First-principles data

YBiAl2O6 (R32, no. 155) by GGA-PBE → energy of formation -2.6 eV per atom